Computed values

Task: estimate the r2SCAN+rVV10 result for a-As$_{13}$Ge$_{40}$S$_{24}$Se$_{23}$ (remark: a learned potential made the glass).
Answer: ρ 4.133 g/cm³, elastic modulus (E) 27.696 GPa, average coordination number 2.896, bond length averaged over all bonds 2.387 angstrom and formation energy per atom -0.130 eV/atom

Task: estimate the r2SCAN+rVV10 result for a-Ta$_{2}$O$_{5}$-SrO-ZrO$_{2}$-SiO$_{2}$ (25.5 mol% SrO, 25.5 mol% ZrO$_{2}$ and 7.1 mol% SiO$_{2}$, balance Ta$_{2}$O$_{5}$) (remark: a learned potential made the glass).
Answer: ρ 6.55 g/cm³

Task: estimate the r2SCAN+rVV10 result for amorphous B$_{2}$O$_{3}$/Al$_{2}$O$_{3}$-doped SiO$_{2}$ (9.2 mol% B$_{2}$O$_{3}$ and 6.4 mol% Al$_{2}$O$_{3}$) (remark: a learned potential made the glass).
Answer: ρ 2.170 g/cm³, elastic modulus (E) 55.285 GPa, cation coordination number (mean) 3.831, bond length averaged over all bonds 1.600 angstrom and formation energy per atom -2.906 eV/atom

Q: What does r2SCAN+rVV10 give for amorphous Si78K22 oxide (remark: a learned potential made the glass)?
A: The ρ is 2.245 g/cm³, the elastic modulus (E) is 45.000 GPa, the cation coordination number (mean) is 4.514, the bond length averaged over all bonds is 2.011 angstrom and the formation energy per atom is -2.887 eV/atom.

Q: What does r2SCAN+rVV10 give for a-La$_{2}$O$_{3}$-TiO$_{2}$-Y$_{2}$O$_{3}$ (39.3 mol% La$_{2}$O$_{3}$ and 8.9 mol% Y$_{2}$O$_{3}$, balance TiO$_{2}$) (remark: a learned potential made the glass)?
A: The ρ is 5.42 g/cm³.

Task: estimate the r2SCAN meta-GGA result for B$_{22}$Co$_{55}$Fe$_{18}$Sc$_{5}$ metallic glass (remark: a learned potential made the glass).
Answer: ρ 7.57 g/cm³

Q: What does r2SCAN+rVV10 give for amorphous Si63Al21Y10B6 oxynitride with 46% N (remark: a learned potential made the glass)?
A: The ρ is 3.044 g/cm³, the elastic modulus (E) is 145.786 GPa, the cation coordination number (mean) is 4.248, the bond length averaged over all bonds is 1.818 angstrom and the formation energy per atom is -2.135 eV/atom.

Task: estimate the r2SCAN+rVV10 result for amorphous Ge50Si11Se39 (remark: a learned potential made the glass).
Answer: ρ 4.51 g/cm³

Task: estimate the r2SCAN meta-GGA result for amorphous W50Mo31Si19 (remark: a learned potential made the glass).
Answer: ρ 13.6 g/cm³

Task: estimate the r2SCAN+rVV10 result for amorphous Al78P22 oxide (remark: a learned potential made the glass).
Answer: ρ 2.89 g/cm³

Task: estimate the r2SCAN meta-GGA result for B$_{26}$Mg$_{18}$W$_{56}$ metallic glass (remark: a learned potential made the glass).
Answer: ρ 12.651 g/cm³, average coordination number 11.673, bond length averaged over all bonds 2.716 angstrom and formation energy per atom 0.222 eV/atom

Q: What does r2SCAN+rVV10 give for a-(BaO)$_{0.287}$(Bi$_{2}$O$_{3}$)$_{0.279}$(SiO$_{2}$)$_{0.433}$ (remark: a learned potential made the glass)?
A: The ρ is 6.04 g/cm³.